Relaxed structures from a DFT study of C2H4 adsorbed on Si0.5Ge0.5(100), with OH on each dimer's Si and H on its Ge, on alternate sides of the row

They can include metastable forms and reference structures, such as a clean host or a free molecule. Learned potentials proposed many of the starting structures, and made any amorphous part.

A slab (C2Ge28H28O4Si28), relaxed in r2SCAN+rVV10 with the first 32 atoms held:
90
Lattice="11.0667 0 0 0 11.0667 0 0 0 32" pbc="T T F"
H 3.598 0.842 5.015
H 9.121 0.841 5.006
H 4.704 1.916 5.021
H 10.257 1.954 5.036
H 0.807 3.582 5.037
H 6.372 3.599 5.017
H 1.93 4.685 5.029
H 7.483 4.721 5.046
H 9.133 6.326 5.044
H 3.584 6.371 5
H 4.724 7.489 5.036
H 10.237 7.505 5.044
H 0.831 9.102 5.049
H 6.342 9.119 5.042
H 1.928 10.234 5.017
H 7.467 10.225 5.018
Ge 2.767 0 5.959
Ge 8.3 0 5.959
Si 0 2.767 5.959
Ge 5.533 2.767 5.959
Ge 2.767 5.533 5.959
Si 8.3 5.533 5.959
Si 0 8.3 5.959
Si 5.533 8.3 5.959
Si 1.383 1.383 7.343
Ge 6.917 1.383 7.343
Si 4.15 4.15 7.343
Ge 9.683 4.15 7.343
Si 1.383 6.917 7.343
Si 6.917 6.917 7.343
Ge 4.15 9.683 7.343
Ge 9.683 9.683 7.343
Si 2.725 2.808 8.675
Si 0.048 5.517 8.702
Ge 5.539 5.526 8.722
Ge 2.755 8.274 8.742
Si 8.256 8.307 8.687
Si 5.547 11.052 8.714
Ge 11.066 0.042 8.76
Ge 8.333 2.737 8.788
Ge 4.119 1.39 9.991
Ge 9.662 6.906 9.987
Si 1.367 4.132 10.129
Si 6.935 4.153 10.069
Si 1.395 9.697 10.056
Si 9.717 1.395 10.227
Ge 4.167 6.912 10.215
Ge 6.906 9.674 10.165
Ge 5.537 2.77 11.391
Si 8.284 5.541 11.357
Ge 11.05 8.327 11.374
Si 2.768 11.054 11.352
Si 0.039 2.765 11.569
Ge 2.732 5.488 11.61
Si 5.539 8.306 11.625
Ge 8.338 11.065 11.638
Si 1.457 1.292 12.81
Ge 9.639 4.229 12.846
Si 6.985 6.844 12.83
Si 4.082 9.764 12.82
Ge 1.295 6.98 12.925
Si 9.767 9.614 12.922
Ge 6.832 1.423 12.963
Ge 4.211 4.078 12.966
Si 5 0.409 14.134
Ge 3.265 2.155 14.145
Si 6.045 5.098 14.119
Si 10.539 6.026 14.133
Ge 8.803 7.768 14.112
Ge 2.264 8.883 14.111
Si 0.498 10.603 14.072
Ge 7.772 3.342 14.151
H 8.369 8.121 15.55
H 2.816 2.489 15.582
H 8.204 3.038 15.596
H 2.661 8.541 15.559
O 5.32 10.879 15.636
O 0.032 11.051 15.605
O 10.889 5.488 15.663
O 5.594 5.551 15.651
H 0.635 0.565 16.078
H 6.111 6.253 16.057
H 6.032 0.212 16.159
H 0.39 6.048 16.198
H 8.697 0.72 16.255
C 8.118 0.339 17.088
H 8.25 10.355 17.322
H 7.176 2.165 17.563
C 7.302 1.113 17.795
H 6.735 0.727 18.635

A slab (C2Ge28H28O4Si28), relaxed in r2SCAN+rVV10 with the first 32 atoms held:
90
Lattice="11.0667 0 0 0 11.0667 0 0 0 32" pbc="T T F"
H 3.598 0.842 5.015
H 9.121 0.841 5.006
H 4.704 1.916 5.021
H 10.257 1.954 5.036
H 0.807 3.582 5.037
H 6.372 3.599 5.017
H 1.93 4.685 5.029
H 7.483 4.721 5.046
H 9.133 6.326 5.044
H 3.584 6.371 5
H 4.724 7.489 5.036
H 10.237 7.505 5.044
H 0.831 9.102 5.049
H 6.342 9.119 5.042
H 1.928 10.234 5.017
H 7.467 10.225 5.018
Ge 2.767 0 5.959
Ge 8.3 0 5.959
Si 0 2.767 5.959
Ge 5.533 2.767 5.959
Ge 2.767 5.533 5.959
Si 8.3 5.533 5.959
Si 0 8.3 5.959
Si 5.533 8.3 5.959
Si 1.383 1.383 7.343
Ge 6.917 1.383 7.343
Si 4.15 4.15 7.343
Ge 9.683 4.15 7.343
Si 1.383 6.917 7.343
Si 6.917 6.917 7.343
Ge 4.15 9.683 7.343
Ge 9.683 9.683 7.343
Si 2.724 2.809 8.675
Si 0.048 5.517 8.702
Ge 5.539 5.526 8.722
Ge 2.755 8.274 8.742
Si 8.255 8.308 8.687
Si 5.546 11.053 8.715
Ge 11.066 0.042 8.76
Ge 8.333 2.738 8.788
Ge 4.119 1.391 9.992
Ge 9.662 6.907 9.986
Si 1.367 4.133 10.13
Si 6.934 4.154 10.069
Si 1.396 9.698 10.057
Si 9.717 1.395 10.227
Ge 4.166 6.912 10.216
Ge 6.905 9.674 10.165
Ge 5.536 2.771 11.391
Si 8.284 5.542 11.356
Ge 11.05 8.327 11.373
Si 2.767 11.056 11.354
Si 0.039 2.766 11.568
Ge 2.732 5.489 11.612
Si 5.537 8.306 11.626
Ge 8.336 11.066 11.636
Si 1.455 1.293 12.812
Ge 9.639 4.231 12.843
Si 6.984 6.845 12.83
Si 4.08 9.764 12.823
Ge 1.294 6.982 12.926
Si 9.764 9.614 12.919
Ge 6.833 1.424 12.962
Ge 4.212 4.079 12.967
Si 5.002 0.409 14.134
Ge 3.266 2.155 14.146
Ge 7.774 3.343 14.149
Si 6.047 5.097 14.12
Si 10.537 6.027 14.133
Ge 8.801 7.77 14.112
Ge 2.259 8.886 14.113
Si 0.491 10.607 14.072
H 8.368 8.126 15.549
H 2.817 2.488 15.584
H 8.213 3.044 15.592
H 2.657 8.543 15.561
O 5.327 10.874 15.634
O 0.012 11.057 15.601
O 10.886 5.489 15.663
O 5.6 5.55 15.653
H 0.614 0.571 16.077
H 6.107 6.263 16.051
H 6.006 0.242 16.174
H 0.381 6.053 16.201
H 8.669 0.818 16.402
C 8.036 0.475 17.212
H 7.033 2.307 17.519
H 8.162 10.508 17.513
C 7.158 1.271 17.815
H 6.537 0.916 18.63

A slab (C2Ge28H28O4Si28), relaxed in r2SCAN+rVV10 with the first 32 atoms held:
90
Lattice="11.0667 0 0 0 11.0667 0 0 0 32" pbc="T T F"
H 3.598 0.842 5.015
H 9.121 0.841 5.006
H 4.704 1.916 5.021
H 10.257 1.954 5.036
H 0.807 3.582 5.037
H 6.372 3.599 5.017
H 1.93 4.685 5.029
H 7.483 4.721 5.046
H 9.133 6.326 5.044
H 3.584 6.371 5
H 4.724 7.489 5.036
H 10.237 7.505 5.044
H 0.831 9.102 5.049
H 6.342 9.119 5.042
H 1.928 10.234 5.017
H 7.467 10.225 5.018
Ge 2.767 0 5.959
Ge 8.3 0 5.959
Si 0 2.767 5.959
Ge 5.533 2.767 5.959
Ge 2.767 5.533 5.959
Si 8.3 5.533 5.959
Si 0 8.3 5.959
Si 5.533 8.3 5.959
Si 1.383 1.383 7.343
Ge 6.917 1.383 7.343
Si 4.15 4.15 7.343
Ge 9.683 4.15 7.343
Si 1.383 6.917 7.343
Si 6.917 6.917 7.343
Ge 4.15 9.683 7.343
Ge 9.683 9.683 7.343
Si 2.724 2.808 8.675
Si 0.048 5.517 8.703
Ge 5.538 5.526 8.722
Ge 2.755 8.274 8.741
Si 8.257 8.306 8.688
Si 5.547 11.051 8.715
Ge 11.065 0.042 8.759
Ge 8.333 2.738 8.788
Ge 4.119 1.391 9.99
Ge 9.662 6.905 9.988
Si 1.367 4.132 10.13
Si 6.934 4.154 10.069
Si 1.395 9.696 10.055
Si 9.717 1.396 10.226
Ge 4.165 6.911 10.215
Ge 6.906 9.672 10.166
Si 2.767 11.056 11.349
Ge 5.535 2.772 11.391
Si 8.28 5.543 11.36
Ge 11.051 8.326 11.373
Si 0.038 2.766 11.569
Ge 2.732 5.487 11.612
Si 5.539 8.302 11.626
Ge 8.339 11.064 11.636
Si 1.458 1.294 12.81
Ge 9.638 4.232 12.845
Si 6.984 6.845 12.84
Si 4.082 9.764 12.816
Ge 1.29 6.976 12.927
Si 9.768 9.614 12.919
Ge 6.831 1.421 12.959
Ge 4.22 4.086 12.971
Si 4.999 0.409 14.131
Ge 3.268 2.159 14.142
Si 6.076 5.081 14.137
Si 10.528 6.031 14.138
Ge 8.798 7.779 14.118
Ge 2.261 8.884 14.105
Si 0.496 10.608 14.07
Ge 7.784 3.325 14.156
H 2.817 2.486 15.581
H 8.215 3.018 15.599
H 8.371 8.142 15.551
H 2.664 8.542 15.555
O 5.318 10.872 15.631
O 0.03 11.055 15.603
O 5.787 5.477 15.722
O 10.869 5.478 15.664
H 5.345 6.314 15.887
H 0.63 0.576 16.072
H 6.027 0.204 16.159
H 8.714 0.653 16.336
H 0.161 6.116 16.286
C 8.086 0.294 17.145
H 8.168 10.306 17.382
H 7.194 2.154 17.589
C 7.272 1.097 17.821
H 6.66 0.729 18.637

A slab (C2Ge28H28O4Si28), relaxed in r2SCAN+rVV10 with the first 32 atoms held:
90
Lattice="11.0667 0 0 0 11.0667 0 0 0 32" pbc="T T F"
H 3.598 0.842 5.015
H 9.121 0.841 5.006
H 4.704 1.916 5.021
H 10.257 1.954 5.036
H 0.807 3.582 5.037
H 6.372 3.599 5.017
H 1.93 4.685 5.029
H 7.483 4.721 5.046
H 9.133 6.326 5.044
H 3.584 6.371 5
H 4.724 7.489 5.036
H 10.237 7.505 5.044
H 0.831 9.102 5.049
H 6.342 9.119 5.042
H 1.928 10.234 5.017
H 7.467 10.225 5.018
Ge 2.767 0 5.959
Ge 8.3 0 5.959
Si 0 2.767 5.959
Ge 5.533 2.767 5.959
Ge 2.767 5.533 5.959
Si 8.3 5.533 5.959
Si 0 8.3 5.959
Si 5.533 8.3 5.959
Si 1.383 1.383 7.343
Ge 6.917 1.383 7.343
Si 4.15 4.15 7.343
Ge 9.683 4.15 7.343
Si 1.383 6.917 7.343
Si 6.917 6.917 7.343
Ge 4.15 9.683 7.343
Ge 9.683 9.683 7.343
Si 2.724 2.808 8.675
Si 0.048 5.517 8.703
Ge 5.538 5.526 8.722
Ge 2.755 8.274 8.742
Si 8.256 8.307 8.688
Si 5.547 11.051 8.715
Ge 11.065 0.042 8.759
Ge 8.333 2.739 8.788
Ge 4.119 1.391 9.99
Ge 9.662 6.906 9.988
Si 1.367 4.132 10.13
Si 6.934 4.154 10.069
Si 1.395 9.697 10.055
Si 9.717 1.396 10.226
Ge 4.165 6.911 10.216
Ge 6.906 9.672 10.166
Ge 5.535 2.772 11.392
Si 8.28 5.544 11.359
Ge 11.051 8.326 11.373
Si 2.766 11.056 11.351
Si 0.038 2.766 11.568
Ge 2.732 5.487 11.612
Si 5.538 8.303 11.626
Ge 8.338 11.065 11.636
Si 1.458 1.295 12.812
Ge 9.639 4.233 12.843
Si 6.984 6.845 12.84
Si 4.081 9.764 12.817
Ge 1.29 6.977 12.928
Si 9.767 9.613 12.918
Ge 6.831 1.421 12.96
Ge 4.22 4.086 12.971
Si 4.998 0.409 14.133
Ge 3.268 2.16 14.143
Si 6.077 5.081 14.136
Si 10.528 6.031 14.137
Ge 8.799 7.779 14.118
Ge 2.26 8.885 14.106
Si 0.493 10.608 14.07
Ge 7.785 3.326 14.154
H 2.818 2.487 15.581
H 8.22 3.025 15.597
H 8.373 8.142 15.552
H 2.663 8.543 15.555
O 5.318 10.87 15.632
O 0.022 11.054 15.602
O 5.789 5.475 15.723
O 10.87 5.478 15.663
H 5.348 6.312 15.889
H 0.619 0.578 16.073
H 6.01 0.222 16.168
H 8.68 0.721 16.344
H 0.157 6.117 16.287
C 8.057 0.38 17.163
H 8.154 10.402 17.436
H 7.134 2.24 17.54
C 7.228 1.193 17.809
H 6.618 0.844 18.635
